Crystal, Case, Theory, Remark, Intensity-weighted centroid of the harmonic frequencies [1/cm]
hydroxylated α-quartz SiO2(0001) with 9.7 geminal Si–OH per nm², "band of the symmetric C-H stretch of CH3 bonded to Si (3 modes per cell) at the reacting site after the step O-H* + SiMe3(NMe2) → O-SiMe3* + HNMe2, simulation cell of 1.4 nm²", rev-vdW-DF2, such values missed their lab check in r2SCAN+rVV10; the product may have lower forms, 2938